Calculated properties

An F atom (bonded to Si, and to Mo of the surface) of intact adsorbed SiF2 on bare Mo(110) (coverage 0.89 per nm²) was studied in r2SCAN ΔSCF on r2SCAN+rVV10 geometries (remark: its lab check passed, but had no case like this), where its F 1s BE (vs. EF, one-point calibration to experiment) equals 685.29 eV.
Within r²SCAN, the Li-Ga pair (Liᵢ–Ga_As) in ZB GaAs (Cs configuration, almost trigonal C3v, q = 0) is found to have a shortest Li–Ga bond length at the defect (64-site supercell, single k-point) of 2.484 Å and a total spin magnetic moment of 1 μB.
Mg migration by the vacancy mechanism in NbC in Fm-3m (on Nb's site, paired with a vacancy of Nb) was studied in optB86b-vdW on r2SCAN geometries (remark: not checked against measurements), where its Eb(solute–vacancy), with Eb > 0 for attraction equals -0.09 eV.
Within G0W0 from r2SCAN + r2SCAN+rVV10 relaxation energies, interstitial P in Ge4SeS3 in P-1 (an ordered alloy) (remark: a lower state may be missing; a charge may not be stable; not converged with the cell's size; not checked against measurements) is found to have a (3+/+) charge transition level above the VBM of 0.17 eV.
Within HSE, Ca on Hf's site next to Ti on Hf's site in monoclinic HfO2 in P21/c (charge -1, spin 1/2, about C1 symmetry, nucleus: Hf with 7 O at 1.98 to 2.30 Å, 2.18 Å from the atom with the most spin) (remark: this charge is never the stable one; the isotropic part lacks core polarization) is found to have a ¹⁷⁷Hf A-tensor eigenvalue of smallest magnitude of -19.3 MHz, a ¹⁷⁷Hf A-tensor eigenvalue of intermediate magnitude of -20.7 MHz and a largest-magnitude principal value of the ¹⁷⁷Hf hyperfine tensor of -22.1 MHz.
Within rev-vdW-DF2 on r2SCAN+rVV10 geometries, one triplet O2 molecule in amorphous Zr2Al2O7 (remark: not checked against measurements; a learned potential made the glass; the search can miss sites where the gas takes an electron or reacts; in some cells the gas is partly an ion, which semilocal DFT favours, or some of the gas's spin passes to the glass) is found to have a median lowest-site insertion energy E_ins (5 cells, free-gas reference, negative = bound) of 0.88 eV.
Zn in place of one Ru atom 4.2 Å below the Al/Ru-terminated RuAl(110) surface was studied in RPBE on rescaled rev-vdW-DF2 geometries (remark: the same calculation in rev-vdW-DF2 missed its lab check on pure metals), where its Zn_Ru defect formation energy with chemical potentials from solid Zn and solid Ru equals 0.58 eV.
Within r2SCAN with HSE06 band edges, Ir on Al's site in GaAl7N8 in Cm (an ordered alloy, on the 4b site with 4 N neighbours at a mean 1.89 Å) is found to have a zero-phonon line energy E_ZPL for capture of an electron by the defect with charge +1 of 2.89 eV, a Franck–Condon shift for electron capture at charge +1 of 0.62 eV, an average phonon energy for electron capture in charge state +1 of 85 meV, a HR factor S, lower limit (e⁻ capture, charge state +1) of 7.3, a classical electron capture barrier ΔEb (initial charge +1) of 2.08 eV and a spectral width of the emission at room temperature (e⁻ capture, initial q = +1) of 0.56 eV.